Computed values

monoclinic La₂SnTe₄ (C2/m, #12) | r2SCAN+rVV10 | lanthanum 5d occupation number per atom 1.8 | lanthanum 4f occupation number per atom 0.2 | occupied La 4f band centre relative to the VBM -1.28 eV | tin 5s occupation number per atom 1.9 | occupied Sn 5s band centre relative to the VBM -5.68 eV | tin 5p occupation number per atom 1.8
SrMgSbI (R-3m), 121Sb Mössbauer spectrum | r2SCAN+rVV10 | isomer shift (IS) at the Sb site relative to InSb 1.64 mm/s | quadrupole coupling eQV_zz at the Sb site 0.27 mm/s | electric field gradient V_zz at Sb -0.61 ×10²¹ V/m² | asymmetry parameter of the electric field gradient at Sb 0.00
K3MoO3(PO4) (C2/m) | HSE06 | calculated smallest direct gap 4.90 eV | calculated electronic band gap E_g with SOC included 4.89 eV
tetragonal NiTiTaO₆ (P4₂nm, #102) | r2SCAN+U | ⟨μ_spin(Ni)⟩ including induced moments 1 Bohr magnetons
orthorhombic Y₃PtZn₃ (Imm2, #44) | r2SCAN | worst-axis resistivity scaling figure of merit ρ_0 × λ 45.5 ×10⁻¹⁶ Ω m² | current spin polarization 0.0 %
orthorhombic RhIrZn₆ (Pmm2, #25) | r2SCAN | density of states at the Fermi level 0.35 per eV per atom
triclinic ReCO₄N₃H₆ (P1̄, #2) | r2SCAN+rVV10 | single-crystal elastic constant C44 9.0 GPa | single-crystal elastic constant C55 13.4 GPa | single-crystal elastic constant C66 15.1 GPa | single-crystal elastic constant C14 2.2 GPa | single-crystal elastic constant C15 -0.5 GPa | single-crystal elastic constant C16 4.9 GPa
cubic ScCuZn₂ (F4̄3m, #216) | r2SCAN | ε_2^inter(0.5 eV) 16 | ε_2^inter(0.75 eV) 15 | ε_2^inter(1 eV) 28 | ε_2^inter(1.25 eV) 29 | ε_2^inter(1.5 eV) 24 | ε_2^inter(2 eV) 14
Sr2Au3Zn4Bi (P-4m2) | r2SCAN | density of states at the Fermi level 0.39 per eV per atom
tetragonal AuCl (P4₂/ncm, #138) | r2SCAN+rVV10 | in-plane (ab) electron effective mass 0.96 m_e | electron effective mass along c 1.4 m_e
monoclinic Na₂FeAtO₆ (P2₁/c, #14) | r2SCAN+U | electron density-of-states effective mass 0.71 m_e | N_C (300 K) 1.5e+19 cm^-3 | energy offset of the next same-spin conduction band 0.24 eV | effective mass of a hole (m*_h) 1.2 m_e | hole DOS mass m_dh 2.6 m_e | effective density of states for holes at T = 300 K 1e+20 cm^-3
HfZr2NiAg2Al3 (Amm2) | r2SCAN | shortest Ni–Al distance 2.57 Å | shortest Hf–Ni distance 2.60 Å | shortest Ag–Al distance 2.62 Å | shortest Zr–Ni distance 2.65 Å
monoclinic InSeBr (P2₁/c, #14) | r2SCAN+rVV10 | shortest In–Se distance 2.62 Å | shortest In–Br distance 2.80 Å
orthorhombic CsGdHgTe₃ (Cmcm, #63) | r2SCAN+rVV10 | shortest Hg–Te distance 2.79 Å | shortest Gd–Te distance 3.14 Å | shortest Cs–Te distance 3.82 Å
hexagonal Y₂Co₃Al₁₄ (P6₃/mmc, #194) | r2SCAN | average QTAIM charge of Y 1.53 e | average QTAIM charge of Co -4.04 e | average QTAIM charge of Al 0.65 e
tetragonal YMg₄Ni₂ (P4₂/mnm, #136) | r2SCAN | unscreened intraband plasma energy 4.25 eV | minimum unscreened plasma energy over polarizations 3.79 eV | ħω of the lowest plasmon 11.80 eV | −ε_1/ε_2 at 633 nm 0.31 | absorptance averaged over the solar spectrum in the opaque limit 31 % | visible transmittance T_vis at a film thickness of 10 nm 20 %
orthorhombic CsCoCl₃·2H₂O (Pcca, #54) | r2SCAN+U | single-crystal elastic constant C11 61.1 GPa | single-crystal elastic constant C12 11.0 GPa | single-crystal elastic constant C13 16.2 GPa | single-crystal elastic constant C22 28.6 GPa | single-crystal elastic constant C23 8.7 GPa | single-crystal elastic constant C33 38.1 GPa
orthorhombic TaNb₁₂Pt₃ (Pmmm, #47) | r2SCAN | single-crystal elastic constant C44 73.5 GPa | single-crystal elastic constant C55 76.2 GPa | single-crystal elastic constant C66 73.6 GPa
cubic FeCoIrGa (F4̄3m, #216) | r2SCAN | enthalpy of formation -0.36 eV/atom
tetragonal SrAuZn₂Si (I4mm, #107) | r2SCAN (remark: metallic, and in good metals electrons carry most of the heat) | B/G ratio 1.97 | compressional wave velocity 4.19 km s⁻¹ | transverse wave speed c_T 2.31 km s⁻¹ | mean sound velocity v_m 2.57 km s⁻¹ | T_Debye 283 K | minimum lattice thermal conductivity 0.67 W m⁻¹ K⁻¹
triclinic Co(H₃PO₄)₂(H₂PO₄)₂ (P1̄, #2) | r2SCAN+U+rVV10 | G 18.8 GPa | Young's modulus 48.0 GPa | Poisson's coefficient ν 0.27 | density ρ 2.57 g/cm^3 | bulk modulus under hydrostatic loading 33.3 GPa | universal elastic anisotropy (A_U) 1.3
monoclinic Tl₂U₂O₇ (C2/m, #12) | r2SCAN shifted to the HSE06 gap | direct absorption onset at α = 1 μm⁻¹ 3.44 eV | calculated offset of the absorption onset above the band gap 0.30 eV | direct absorption onset at α = 10 μm⁻¹ 3.83 eV | direct optical absorption coefficient α at λ = 589 nm 0.00 per μm | ideal solar conversion efficiency of a 0.5 micron thick PV cell without phonon-assisted absorption 1.7 %
tetragonal Sr₂CaZn (P4mm, #99) | r2SCAN | average Bader volume of Sr 36.7 Å³ | average Bader volume of Ca 32.8 Å³ | average Bader volume of Zn 49.2 Å³
monoclinic LiYb₂IrO₆ (P2₁/c, #14) | r2SCAN | enthalpy of formation -2.38 eV/atom
Mg3CuAg2In3 (P-62m) | r2SCAN | ε_2^inter(0.5 eV) 125 | ε_2^inter(0.75 eV) 85 | ε_2^inter(1 eV) 49 | ε_2^inter(1.25 eV) 29 | ε_2^inter(1.5 eV) 23 | ε_2^inter(2 eV) 32
triclinic Pr₂MoTe₄O₁₄ (P1̄, #2) | HSE06 (remark: 4f levels left out) | calculated smallest direct gap 4.70 eV | calculated electronic band gap E_g with SOC included 4.41 eV | calculated direct band gap with SOC 4.67 eV
tetragonal ScZrRuAl (P4mm, #99) | r2SCAN | reflectivity at 450 nm 55 % | reflectivity at 550 nm 58 % | reflectivity at 633 nm 56 % | reflectivity at 650 nm 56 %
CeAg2Se3 (P21/m) | r2SCAN+rVV10 | shortest Ag–Se distance 2.64 Å | shortest Ce–Se distance 2.80 Å
trigonal Mg₂Pd₃Ga (P3̄m1, #164) | r2SCAN (remark: metallic, and in good metals electrons carry most of the heat) | B/G ratio 4.00 | compressional wave velocity 4.54 km s⁻¹ | transverse wave speed c_T 1.96 km s⁻¹ | mean sound velocity v_m 2.22 km s⁻¹ | T_Debye 267 K | minimum lattice thermal conductivity 0.77 W m⁻¹ K⁻¹
AgZn2F6 (P42/mnm) | r2SCAN shifted to the HSE06 gap | zero-frequency electronic refractive index 1.71 | electronic dielectric constant 2.92 | optical constant n at 589 nm 1.82 | birefringence in the long-wavelength limit 0.099 | birefringence (λ = 589 nm) 0.173 | direct absorption onset at α = 1 μm⁻¹ 2.57 eV
FrCr(SeO4)2 (R-3) | r2SCAN+U | electric field gradient V_zz at Se -6.34 ×10²¹ V/m² | asymmetry parameter of the electric field gradient at Se 0.00
orthorhombic AuCrSnS₃ (Cmcm, #63) | r2SCAN | electric field gradient V_zz at Cr 4.45 ×10²¹ V/m² | asymmetry parameter of the electric field gradient at Cr 0.25 | Cr NQCC (absolute value) 16.1 MHz | highest Cr NQR frequency 8.15 MHz | electric field gradient V_zz at Sn -15.0 ×10²¹ V/m² | asymmetry parameter of the electric field gradient at Sn 0.60